Calculated properties

| Compound | Space group | System | Functional | Remark | Result |
|---|---|---|---|---|---|
| t-phase ZrO$_2$ (space group P42/nmc) with 6.25 cation% Zn and 6.25 cation% Mo | - | stress-free, one quasi-random Zr28Zn2Mo2O64 cell | r2SCAN+rVV10 | the tetragonal cell is distorted, and is tetragonal only on average; the cell is held, and may deform if free | mean Born effective charge of Zn 2.51 e; mean Born effective charge of Zr 5.45 e; mean Born effective charge of Mo 5.93 e; mean Born effective charge of O -2.65 e |
| α-Al2O3 | R-3c | N on O's site next to Zn on Al's site, charge +1, spin 1/2, about C1 symmetry, nucleus: Al with 6 O at 1.83 to 1.99 Å, 2.87 Å from the atom with the most spin | PBEsol on HSE06 geometries | this charge is never the stable one; the isotropic part lacks core polarization | isotropic ²⁷Al hyperfine coupling a 15.0 MHz; axial ²⁷Al hyperfine coupling b (A∥ = a + 2b) 2.04 MHz |